According to r2SCAN meta-GGA, the Ag(In) defect (site 2 of 2) in monoclinic indium vanadate (space group C2/m, monoclinic) (1/4 substitution) has a substitution energy of 5.64 eV.
According to r2SCAN+rVV10, the Hf(Zr) defect in zirconium molybdate (ZrMo2O8) (space group C2/m, monoclinic) (1/4 substitution) (remark: doubtful: the cells may differ in a second way, such as a distortion that only some of them made, so their differences needn't come from the stated change) has a substitution energy of 0.08 eV.
According to MACE-MPA-0 (machine-learned potential), the Bi(Co) defect in rubidium cobalt trichloride (RbCoCl3) (space group P63/mmc, hexagonal) (1/6 substitution) has a substitution energy of -0.38 eV.
According to PET-OMat-S (machine-learned potential), Pb substituting for Sn (3-fold site) in Sn3O4 (space group P21/c) (1 in 12) (remark: doubtful: it includes the strain energy of another functional's geometry) has a substitution energy of 0.38 eV.
According to SCAN+rVV10, the Ta(Ru) defect in Sr3CoRuO6 (space group R-3c, rhombohedral) (1/4 substitution) (remark: doubtful: it includes the strain energy of another functional's geometry) has a substitution energy of -6.11 eV.
At the optB86b-vdW level, the Sb(As) defect (site 1 of 3) in Al6PAs5 (space group C222, orthorhombic) (1/10 substitution) (remark: doubtful: it includes the strain energy of another functional's geometry) shows a substitution energy of 0.91 eV.
According to MACE-MPA-0 (machine-learned potential), the Ge(Ni) defect in CrB-type nickel monoboride (1/12 substitution) has a substitution energy of 3.37 eV.
According to PET-OMat-S (machine-learned potential), Bi substituting for Sn in La3SnO3 (space group C2/m) (1 in 4) has a substitution energy of -0.54 eV.
At the HSE06 hybrid DFT level, S substituting for O in Sr2GaTaO6 (space group Fm-3m) (1 in 18) (remark: doubtful: the cell's symmetry or starting geometry may have kept it from a lower structure) shows a substitution energy of 4.06 eV.
At the r2SCAN meta-GGA level, a vanadium substitutional on tin (next to 2 S and 4 Te) in TiSn3S4Te4 (space group C2, monoclinic) (1/6 substitution) shows a substitution energy of -1.19 eV.
According to PET-OMat-S (machine-learned potential), the Co(Rh) defect in RhCu2 (space group P-3m1, trigonal) (1/9 substitution) has a substitution energy of 0.13 eV.
At the r2SCAN meta-GGA level, the Rh(Cu) defect (next to 6 Ag and 6 Cu) in Ag3Cu2Al2 (space group R3m, rhombohedral) (1/8 substitution) shows a substitution energy of 0.09 eV.
According to SG4, the Sn(Bi) defect in MgCu4Bi (space group F-43m, cubic) (1/4 substitution) (remark: doubtful) has a substitution energy of -0.74 eV.
At the r2SCAN+SOC level, the Pb(Ge) defect (site 2 of 3) in Y2CuNi3Ge4 (space group P-4m2, tetragonal) (1/12 substitution) shows a substitution energy of 1.73 eV.
At the SevenNet-0 (machine-learned potential) level, the Al(Ga) defect in CaRh2GaSi (space group I4mm, tetragonal) (1/5 substitution) shows a substitution energy of -0.32 eV.
At the DFT (PBEsol) level, the S(N) defect (site 2 of 2) in ScTi5N6 (space group C2/m, monoclinic) (1/24 substitution) shows a substitution energy of 2.67 eV.
At the DFT (PBEsol) level, the Al(Ga) defect in Ta4GaTe4Se4 (space group F-43m, cubic) (1/4 substitution) shows a substitution energy of -0.14 eV.
According to DFT (PBEsol), the Cr(Al) defect in cubic aluminum nitride (space group F-43m, cubic) (1/27 substitution) has a substitution energy of 3.53 eV.
According to PET-MAD-S 1.6 (machine-learned potential), the Ga(Si) defect in Zr2Ti2GeSi (space group P4mm, tetragonal) (1/4 substitution) has a substitution energy of 0.86 eV.
According to HSE06+D3(BJ), the Se(S) defect (3-fold site) in Bi4As2S3 (space group P-3m1, trigonal) (1/12 substitution) has a substitution energy of 0.05 eV.
According to PET-OMat-S (machine-learned potential), the S(Sb) defect (site 1 of 2) in In7P2As2Sb3 (space group I-4m2, tetragonal) (1/6 substitution) has a substitution energy of -0.63 eV.
At the r2SCAN+SOC level, the S(C) defect in TiNb3CN3 (space group Pm-3m, cubic) (1/4 substitution) (remark: doubtful: it includes the strain energy of another functional's geometry) shows a substitution energy of 1.17 eV.
At the r2SCAN meta-GGA level, Ag substituting for Zn in ScPt6Zn (space group P4/mmm) (1 in 4) shows a substitution energy of 1.74 eV.
According to HSE06 hybrid DFT, Al substituting for Fe in MnFe (space group P-6m2) (1 in 18) has a substitution energy of -2.14 eV.
At the DFT (PBEsol) level, the Ge(Ga) defect in AgCuGa (space group P-6m2, hexagonal) (1/12 substitution) shows a substitution energy of 0.47 eV.
According to DFT (PBEsol), the Cd(Si) defect (site 3 of 3) in moissanite-6H (silicon carbide) (1/24 substitution) has a substitution energy of 5.68 eV.
According to DFT-LDA, the Sb(Zn) defect (site 2 of 2) in zinc silicate-I (1/12 substitution) (remark: doubtful: it includes the strain energy of another functional's geometry) has a substitution energy of 3.66 eV.
According to r2SCAN+SOC, Ag substituting for Pd in LaPdP (space group P63/mmc) (1 in 8) has a substitution energy of 1.57 eV.
According to TM, the Rh(Cu) defect in SrCu2O2 (space group I41/amd, tetragonal) (1/12 substitution) (remark: doubtful: it includes the strain energy of another functional's geometry) has a substitution energy of 1.59 eV.
According to MACE-MPA-0 (machine-learned potential), Ge substituting for Sn in SrMg2SnSi (space group I4mm) (1 in 5) has a substitution energy of -0.07 eV.
At the optB88-vdW level, the Cl(Te) defect (next to 6 Bi) in SnGeBi2Te5 (space group R3m, rhombohedral) (1/20 substitution) (remark: doubtful: it includes the strain energy of another functional's geometry) shows a substitution energy of -0.66 eV.
At the HSE06 hybrid DFT level, the Ca(Sr) defect in SrMgPt2Zn (space group I-4m2, tetragonal) (1/5 substitution) shows a substitution energy of -0.01 eV.